Computed values

hexagonal diamond (carbon), +2% biaxial strain in (0001), no Poisson relaxation by PBE (remark: without LO-TO splitting) => maximum zone-center phonon frequency (no LO-TO splitting) 1253 1/cm [measured: unstrained C (diamond, Fd-3m): highest zone-centre phonon 1332.3 cm⁻¹ (triply degenerate, only first-order mode, Raman)]
orthorhombic GeIn2S2Te2 [Imm2] by PET-OMat-S (machine-learned potential) (remark: without LO-TO splitting) => maximum zone-center phonon frequency (no LO-TO splitting) 266 1/cm